Calculated properties

| Formula | Space group | System | Functional | Result | observed |
|---|---|---|---|---|---|
| Au2O3 | Fdd2 | - | r²SCAN | density 11.08 g/cm³; energy above competing phases -46 meV/atom; cohesive energy 3.22 eV/atom | density 11.33 g/cm³ |
| ZrSiAs | P4/nmm | - | r²SCAN | volume 18.2 Å³/atom | - |
| LaPtSb | F-43m | element: Pt | r²SCAN, harmonic | root-mean-square displacement of Pt along one axis at 298 K by r2SCAN 0.132 Å | - |
| LaMgSb2 | P4/nmm | - | r²SCAN+rVV10 | formation energy -0.92 eV/atom | - |
| NaInS2 | R-3m | - | HSE06 | calculated band gap 2.80 eV | band gap 2.3 eV |
| LiBaCl3 | R-3c | - | r²SCAN | electronic permittivity 3.09; lowest optical vibration at Γ -20 cm⁻¹; highest vibration at Γ, with the longitudinal shift 335 cm⁻¹ | - |
| Cs2TlIrBr6 | Fm-3m | - | PBEsol | net magnetic moment 0.00 μB/atom | - |
| BiScO3 | C2/c | - | HSE06 | net magnetic moment 0.00 μB/atom | - |
| RbMgH3 | Pm-3m | - | r²SCAN's bands and phonons, by Fröhlich's formula | Fröhlich coupling α of the more strongly coupled carrier, with r2SCAN's phonons 1.7 | - |
| TlNi2S3 | R-3m | - | HSE06 | calculated band gap 1.25 eV | - |
| LiBa2CuAs2 | Pmma | - | r²SCAN | net magnetic moment 0.00 μB/atom | - |
| BaInGeH | P3m1 | - | r²SCAN | volume 23.9 Å³/atom | - |